| compound | space group | system | method | remark | result |
|---|---|---|---|---|---|
| shorted parallel-plate capacitor made of (0001)-oriented WZ Ga0.67Sc0.33N and (111)-oriented, silicon-terminated NiSi2 electrodes | - | 8-cation-plane film, zigzag-chain ordered alloy, fluorite NiSi2 electrodes strained in-plane to match the film, sharp interfaces, single domain | PBEsol on r²SCAN+rVV10 geometries | the same calculation in HSE06 missed its lab check | E_C − E_F at the interface that the polarisation points away from 1.51 eV; electron Schottky barrier height with polarization pointing toward the interface 1.43 eV; hole barrier height for polarization directed away from the interface 1.53 eV; Φ_p (P pointing toward the interface) 1.61 eV |
| Ga-site-doped GaAs (F-43m) with 3.4×10²⁰ Hg atoms per cm³ (1.56% of that sublattice) | - | periodic neutral impurities, r2SCAN lattice of the undoped host, spin-orbit coupling neglected | TASK on r²SCAN geometries | the same calculation in HSE06 missed its lab check | calculated band-gap change ΔE_g for jellium hole doping of the pure host to the same carrier concentration 0.004 eV; increase in the absorption threshold energy on adding the same number of holes to the undoped host in jellium 0.288 eV; m*_opt (undoped host + jellium, same hole concentration) 0.385 m_0; unscreened plasma energy E_p of the host crystal with the same hole density compensated by jellium instead of dopant ions 1.11 eV |
| 6.2 HF nm⁻² adsorbed on fluorinated anatase TiO2(001) bearing 4.7 terminal F nm⁻² | - | removal of one surface atom as H2O(g), 1.28 nm^2 surface supercell | rev-vdW-DF2//r²SCAN+rVV10 | not checked against measurements; a rebuilt layer, which a real surface needn't reach; an upper bound | energy required for removal at the least strongly held site found, any ligands being taken from the surface 0.89 eV |
| reaction Ru(EtCp)(dmpd)* + O* → Ru(cyclo[C(CH2CH2)CHCHCHCH])(dmpd)* + OH* on Ru(10-11) | - | dmpd: 2,4-dimethylpentadienyl | harmonic transition-state theory on RPBE//rev-vdW-DF2 | an adsorbate's ring lies on the surface, and has nearly left its metal | log10 of the site-normalized backward rate constant in s⁻¹ at unit coverages, 300 °C -13.2 |
| perovskite SrZrO3 supercell of 8 formula units with 2 Zr replaced by Ta and 1 Sr removed | - | lowest-energy configuration found, zero stress, space group P1, pseudocubic axes a ≤ b ≤ c, single-domain response at 0 K and constant strain | PBEsol | the same calculation in r2SCAN+rVV10 missed its lab check; the cell is polar, so this may be a frozen ferroelectric's response | orientationally averaged static dielectric constant 45.8; static relative permittivity along the a axis 46.9; static permittivity in the b direction 47.6; static dielectric tensor component ε_cc 42.8 |
| amorphous In-Ga-Zn oxide (In:Ga:Zn = 1:3:6) | - | O atom (of a hydroxyl; neighbours Ga at 1.86 Å (which has 4 O), Zn at 1.97 Å (4 O); H at 1.018 Å; 1.02 Å from the defect) at interstitial H (charge +1; as a hydroxyl; nearest metals Ga at 2.2 Å, Zn at 2.3 Å, Zn at 2.3 Å, Zn at 2.7 Å and Zn at 2.8 Å), 1 eV broadening, energy scale calibrated to ZnO's measured peak | r²SCAN with half a core hole | such values missed their lab check; a learned potential made the glass; includes a lasting rearrangement of the glass | X-ray absorption onset E_onset at the O K edge (0.25 Mb criterion) 534.02 eV; absorption-weighted mean photon energy ⟨E⟩ at the O K edge from 528 to 548 eV 540.44 eV; energy of the 1st of 4 peaks in the oxygen K-edge X-ray absorption spectrum 537.9 eV; O K-edge photoabsorption peak location (no. 2 of 4) 540.2 eV; energy of the 3rd of 4 absorption maxima at the oxygen K edge 542.6 eV; photon energy of the 4th of 4 absorption maxima at the oxygen K edge 546.8 eV |
| hexagonal La2O3 | - | complex formed by F replacing O and Zr replacing La, energetically preferred configuration in each charge state | DD-r²SCAN | not checked against measurements | P_min (q = 0), lowest principal value of the elastic dipole tensor P_ij (P > 0 for expansion) -3.7 eV; intermediate eigenvalue of the elastic dipole tensor in charge state 0 (positive for lattice expansion) 0.2 eV; maximum eigenvalue of the elastic dipole tensor P_ij for q = 0 (positive = expansive) 2.6 eV |
| amorphous In-Zn oxide (In:Zn = 2:1) | - | O atom (neighbours Zn at 1.92 Å (which has 3 O), In at 2.06 Å (6 O), In at 2.09 Å (4 O); 2.63 Å from the defect) at an O vacancy (charge +2; the missing O was bonded to 3 In; nearest metals In at 2.4 Å, In at 2.5 Å, Zn at 2.8 Å, In at 3.2 Å and In at 3.4 Å), 1 eV broadening, energy scale calibrated to ZnO's measured peak | LAK with a full core hole on r²SCAN geometries | such values missed their lab check; a learned potential made the glass | X-ray absorption onset E_onset at the O K edge (0.25 Mb criterion) 531.17 eV; absorption-weighted mean photon energy ⟨E⟩ at the O K edge from 528 to 548 eV 538.15 eV; energy of the 1st of 3 peaks in the oxygen K-edge X-ray absorption spectrum 532.3 eV; O K-edge photoabsorption peak location (no. 2 of 3) 536.1 eV; energy of the 3rd of 3 absorption maxima at the oxygen K edge 540.8 eV |
| rearranged form of hydroxylated tetragonal SrTiO3(001), SrO-ended, with OH that bridge two Sr and lattice OH, after adsorbing 5.0 HF per nm² | - | reaction HF(g) → HF(surface, split or whole), 1.21 nm² cell | rev-vdW-DF2//r²SCAN+rVV10 | not checked against measurements; a rebuilt layer, which a real surface needn't reach | mean energy change of the reaction on going from zero to this coverage -1.54 eV; avg. reaction energy, initial coverage 3.3 nm⁻², final coverage as stated -1.44 eV |
| hydroxylated bixbyite Y2O3(111), with 3.1 bridging OH per nm² | - | Cl atom (in Cl3Hf; bonded to Hf, and to Y of the surface; one of 2 alike) of reacted HfCl4 (split into Cl3Hf (on O and Y) and Cl (on Y)), coverage 0.52 per nm² | PBEsol ΔSCF on r²SCAN+rVV10 geometries | not checked against measurements; other products may be lower | Cl 2p3/2 binding energy minus that of Cl bonded to Hf in gaseous HfCl4 -3.98 eV |
| gaseous SiMe2(tBu) | - | name: (tert-butyl)dimethylsilicon | binary-encounter-Bethe (BEB) theory on G0W0 levels//ωB97X-D3(BJ) | not checked against measurements | 50 eV total electron ionisation (EI) cross-section 21.5 Å²; 70 eV total electron ionisation (EI) cross-section 22.4 Å²; 100 eV total electron ionisation (EI) cross-section 21.3 Å²; 200 eV total electron ionisation (EI) cross-section 16.5 Å²; 500 eV total electron ionisation (EI) cross-section 9.43 Å²; 1000 eV total electron ionisation (EI) cross-section 5.66 Å² |
| TiN(100) surface, no adsorbates or surface termination groups | - | reaction WF6 → WF5* + F* (dissociative adsorption), periodic surface cell, 1.16 nm² | r²SCAN+rVV10 | not checked against measurements; its electronic state is in doubt; the path was followed in a higher electronic state | E_rxn (product vs. separated reactants) -4.99 eV |
| RhH(CO)4(ads) → Rh(CO)4(ads) + H(ads) on Rh(111) at a H precoverage of 9.9 nm⁻² | - | cell cross-section 1.01 nm^2 | optB88-vdW//rev-vdW-DF2 | the same calculation in rev-vdW-DF2 missed its lab check on clean surfaces' barriers; the clean surface's value is doubtful | ΔE_a,app (covered − clean), with gas-phase reference states 0.26 eV |
| 3C-SiC (F-43m) with V on 6.25% of the Si sites (3.0×10²¹ cm⁻³) | - | periodic array of neutral dopants, at the undoped r2SCAN lattice, site symmetry -42m, no spin-orbit coupling | HSE06 on r²SCAN geometries | not checked against measurements; another form is close in energy, and other methods may prefer it | proportion of the CBM wavefunction residing on V 13 %; energy of the minority-spin conduction band edge relative to the majority-spin edge 0.037 eV |
| GaAs(110) (clean surface) | - | O atom (bonded to H and O) of intact adsorbed H2O2, adsorbed at an areal density of 0.74/nm² | r²SCAN ΔSCF on r²SCAN+rVV10 geometries | not checked against measurements; at best metastable, as a reacted form is lower | initial-state term of the O 1s core-level binding-energy shift relative to O with H and O neighbours in gaseous H2O2 0.75 eV |
| gas-phase dissociative ionization e⁻ + SiI(NMe2)3 → SiI(NMe2)2 + NMe2⁺ (rearranged) + 2 e⁻ | - | - | B2GP-PLYP-D3(BJ)//ωB97X-D3(BJ) | not checked against measurements | thermochemical threshold E_th(0 K) 9.81 eV |
| SiC | P63mc, No. 186 | Ta substituting for Si at the 30° Si-core basal Shockley partial, 4H polytype, Burgers vector 1/3⟨1-100⟩, line along ⟨11-20⟩, glide plane (0001), core structure: glide set, with its core atoms paired along the line, one defect per 12.3 Å of line | HSE06 on r²SCAN geometries | not checked against measurements | equilibrium charge state q at the dislocation core for E_F = E_VBM + E_g/2 1 e; most stable charge state in the bulk with the Fermi level at mid-gap 1 e; Fermi level above the bulk VBM at which the defect at the core changes between charge states +1 and 0 2.11 eV; Fermi level above the bulk VBM at which the defect in the bulk changes between charge states +1 and 0 2.51 eV; Fermi level above the bulk VBM at which the defect in the bulk changes between charge states 0 and -1 3.13 eV |
| thermal ALD of NiSi on Ni/Si-terminated NiSi(111) from Ni(dmap)2, then Si3H8 | - | doses: 10 Pa for 2 s then 100 Pa for 10 s, with 5 s purges, dmap: 1-dimethylamino-2-propoxide | a mean-field microkinetic model on RPBE//rev-vdW-DF2 (worse than guessing on published processes) | this model missed its lab check; the precursor already loosens a ligand as it lands; the model has no sink for the precursor's carbon, so any that stays limits growth; saturation is unsure, as dense layers rebuild the surface; no growth of NiSi, with solid SiO2 favoured; that may be false, as this functional puts deposition too far uphill; not yet steady | net growth per cycle of silicon at a deposition temperature of 200 °C 0.026 atoms/nm² |
| gas-phase dissociation S(NMe2)2 → S(NMe2) + NMe2 | - | - | B2GP-PLYP-D3(BJ)//ωB97X-D3(BJ) | not checked against measurements | 0 K bond dissociation energy 2.00 eV |
| Ta atom dissolved interstitially in amorphous SiO2 | - | defect charge 0, ensemble average over cells | r2SCAN | not checked against measurements; a learned potential made the glass; a lower path may be missing | overall barrier to travel 10 Å from the most stable position 3.71 eV |
| a-InGaZnO (In:Ga:Zn = 10:1:1) | - | In atom (neighbours O at 2.08, 2.12, 2.13 and 2.25 Å; H at 1.76 Å; nearest metal In at 3.14 Å; 1.76 Å from the defect) at an O vacancy holding one H (charge +1; as H on metal; the missing O was bonded to 2 In and 1 Ga; nearest metals In at 1.8 Å, In at 2.2 Å, Ga at 2.8 Å, In at 3.2 Å and In at 3.6 Å) | r²SCAN ΔSCF | not checked against measurements; a learned potential made the glass; without the cell's charged background, about 0.2 eV higher per unit of positive charge | In 3d XPS binding energy shift vs. the mean over In atoms in the defect-free film 0.37 eV |
| hydroxylated m-HfO2(-111) with 2.3 terminal and 2.3 bridging OH groups per nm² | - | reaction O-H* + VCl4 → O-VCl3* + HCl (first ligand exchange), periodic surface cell, 1.31 nm² | r²SCAN+rVV10 | not checked against measurements; other bonds change too | reaction energy with both reactants and products at infinite separation -0.68 eV; reaction energy to the adsorbed product state, referenced to the separated reactants, before desorption -1.27 eV; product desorption energy 0.59 eV |
| amorphous In-Ga oxide (In:Ga = 1:1) | - | Ga atom (bonded to 4 O at 1.84 to 1.95 Å), defect-free, quenched sample 7 | HSE06 on r²SCAN geometries | such values missed their lab check; a learned potential made the glass | nuclear quadrupole coupling constant C_Q of ⁷¹Ga 17.5 MHz |
| amorphous indium gallium oxide with an atomic In:Ga ratio of 1:2 | - | O atom (bonded to 3 Ga at 1.81 to 1.97 Å) (the higher in coupling of 2 such), undefected host, quenched structure no. 4 | r2SCAN | such values missed their lab check; a learned potential made the glass | ¹⁷O quadrupole coupling C_Q (eQV_zz/h) 5.34 MHz; electric field gradient asymmetry parameter 0.51 |
| low-cristobalite SiO2(101) carrying 4.9 single silanol (≡Si–OH) sites per nm² | - | etch step (*O)SiF(CH3)2 + HCl(g) → *OH + SiClF(CH3)2(g) (HCl breaking the last Si-O back bond), supercell cross-section 1.63 nm² | rev-vdW-DF2//r²SCAN+rVV10 | not checked against measurements | initial-state adsorption energy E_ad (negative for binding) -0.36 eV; E_rxn (non-interacting products minus non-interacting reactants) 0.40 eV; E(adsorbed products) − E(separated reactants) -0.06 eV; desorption energy of the gas-phase product 0.45 eV |
| RuO2 | P42/mnm, No. 136 | N in an interstitial position, lowest-energy site, kick-out configuration with N on the O site, N coordinated by 1 O, host O displaced from lattice sites, N from NH3 releasing H2 | r²SCAN+rVV10 on rescaled r²SCAN geometries | not checked against measurements; run without spin, though r2SCAN would give the crystal moments | solution energy E_sol excluding zero-point energy 4.79 eV; ZPE-corrected solution energy (ZPE from r2SCAN) 4.39 eV |
| oxidative addition RhCl(CO)2(g) + HF(g) → RhHClF(CO)2(g) | - | - | PW6B95-D3(BJ)//ωB97X-D3(BJ) | the same calculation in ωB97M-V missed its lab check on activation energies | activation enthalpy at 298 K relative to the separated reactants on the singlet surface 60.2 kJ/mol |
| HfSiO4 | I41/amd | Cu on Hf's site, net spin 1 μB at charge -2 and 0 μB at charge -3 | HSE06 | such energies were too low in their lab check | E_em for electron capture at q = -2 (vertical, if radiative) 0.97 eV; vertical optical ionization energy, electron to the conduction band, initial charge state -3 2.99 eV; vertical emission energy for radiative hole capture at charge state -3 4.26 eV; vertical valence-band-to-defect transition energy, initial charge -2 6.27 eV |
| solution-phase oxidation by HO2⁻ of the Si–Ge linkage in Si(GeH3)(OH)F–GeH3 (a cluster mimicking SiGe, with water as solvent) | - | 1 M etchant, +3 explicit H2O, multi-step oxidation | ωB97M-V/C-PCM//B3LYP-D4 | this method missed its lab check | G_rel of the product complex (25 °C, reference: infinitely separated reactants) -490.1 kJ/mol |
| a 3-atom Mg cluster on bare GaN(10-10) | - | lowest form found, unreacted with the surface | r²SCAN+rVV10 | this method missed its lab check | per-atom energy with the bulk metal as zero -0.10 eV; average binding energy per atom of the supported cluster, free-atom reference (positive = bound) 1.91 eV |
| RuTi | Pm-3m, No. 221 | Re diffusion by exchange with a vacancy, occupying the Ru lattice site, associated with a missing Ru atom | r2SCAN | - | Bader charge of Re in the lowest-energy configuration -1.55 e; μ(Re) in the lowest-energy state 0 Bohr magnetons; ΔV_rel (ground state) -2.4 Å3; shortest Re–Ti interatomic distance in the most stable configuration 2.64 Å; shortest Re–Ru interatomic distance in the most stable configuration 3.07 Å |
| CH2C(O)CHC(CH2)O adsorbed on the Ir(100) surface | - | - | optB88-vdW//rev-vdW-DF2 | the same calculation in rev-vdW-DF2 missed its lab check | formation energy w.r.t. CH4(g) + H2O(g) + H2(g) 3.80 eV |